DFT results

| crystal | case | theory | remark | energy of co-adsorbing both molecules before reaction, negative if bound [eV] | reaction energy after byproduct desorption, relative to the separated reactants [eV] | reaction energy ΔE_r before product desorption, referenced to the separated reactants [eV] | energy change on desorption of the product molecule (adsorbed → gas) [eV] |
|---|---|---|---|---|---|---|---|
| α-cristobalite SiO2(101) with 4.9 single silanols per nm² | reaction O-H* + GeCl4 + NMe3 → O-GeCl3* + NMe3·HCl (first ligand exchange), 1.63 nm² cell | HSE06-D3(BJ)//r²SCAN+rVV10 with a ωB97M-V cluster correction | not checked against measurements | -1.36 | -0.57 | -1.97 | 1.39 |